Simulation summary

amorphous HfO<sub>2</sub> bearing 6.7 OH groups per square nanometer, surface Hf atom (bonded to 6 O, and to S of the adsorbate; 3.3 Å below the adsorbate-free surface's top heavy atom) beside intact adsorbed MeSH, coverage 0.84 per nm² by HSE06 ΔSCF on r2SCAN+rVV10 geometries (remark: its lab check passed, but had no case like this; one small patch, and a learned potential made the glass; its calibration, in a metal, may not carry over; less sure for a transition metal in a compound) => core-level Hf 4f7/2 binding energy (from the vacuum level of the adsorbate-free surface, calibrated to one measured line) 20.72 eV